Calculations on the neutral Fe_Si defect in ZrFe10Si2 (space group C2/m) (26-atom supercell, referenced to the pure elements) with DFT (PBEsol) (remark: doubtful: it relaxed to a cell whose proportions differ from the given one's by over 8%) yield a defect formation enthalpy ΔH_f of 1.7 eV.
Calculations on a neutral O vacancy in CoPdO3 (space group R-3) (40-atom cell, from the pure elements) with SCAN+rVV10 (remark: doubtful: it includes the strain energy of another functional's geometry) yield a defect formation enthalpy ΔH_f of 2.1 eV.
Calculations on the neutral Al_Y defect in Y3AlO6 (space group R-3) (40-atom supercell, referenced to the pure elements) with PET-OMat-S (machine-learned potential) yield a defect formation enthalpy ΔH_f of 2.9 eV.
Calculations on the neutral v_Nb defect (14-fold site) in Nb3VRu4 (space group P4/mmm) (32-atom supercell, referenced to the pure elements) with r²SCAN+rVV10 yield a defect formation enthalpy ΔH_f of 2.1 eV.
Calculations on the neutral V_Sb defect in Hf3Zr3NiSb2 (space group P31m) (27-atom supercell, referenced to the pure elements) with MACE-MPA-0 (machine-learned potential) yield a defect formation enthalpy ΔH_f of 3.6 eV.
Calculations on the neutral Ga_Sn defect in Ba5Ga2Al3Sn (space group P-6m2) (44-atom supercell, referenced to the pure elements) with r2SCAN meta-GGA yield a defect formation enthalpy ΔH_f of 1.5 eV.
With TM, we obtain for the neutral Au_i defect in Ba2Au6Ge3 (space group P31m) (33-atom supercell, referenced to the pure elements) (remark: doubtful: it includes the strain energy of another functional's geometry) a defect formation enthalpy ΔH_f of -0.8 eV.
Calculations on a neutral Ga-on-Al antisite (site 4 of 4) in InGa2Al5N8 (space group Pmm2) (32-atom cell, from the pure elements) with PET-MAD-S 1.6 (machine-learned potential) yield a defect formation enthalpy ΔH_f of 2.5 eV.
With optPBE-vdW, we obtain for a neutral Zr vacancy in ZrPd6Zn (space group P4/mmm) (32-atom cell, from the pure elements) (remark: doubtful: it includes the strain energy of another functional's geometry) a defect formation enthalpy ΔH_f of 4.6 eV.
With DFT (PBEsol), we obtain for a neutral As vacancy in LaPtAs (space group P63/mmc) (36-atom cell, from the pure elements) a defect formation enthalpy ΔH_f of 3.4 eV.
Calculations on the neutral O_i defect in Ti3Sb (space group I4/mmm) (Ti-rich limit, 36-atom supercell) with DFT (PBEsol) yield a defect formation enthalpy ΔH_f of -5.0 eV.
With r2SCAN meta-GGA, we obtain for the neutral V_Si defect (site 2 of 3) in Ge5Si3 (space group Pm) (Ge-rich limit, 32-atom supercell) a defect formation enthalpy ΔH_f of 3.1 eV.